Compound, Symmetry, Case, Theory, Remark, Result
Sc3Te2Se, P-3m1, -, HSE06 hybrid DFT, -, lowest zone-center optical phonon frequency (negative if imaginary) 94.72 cm^-1
AuIn3As2Te2, P-4m2, under 6 GPa pressure, r2SCAN meta-GGA, without LO-TO splitting, highest Γ-point phonon frequency 237 cm^-1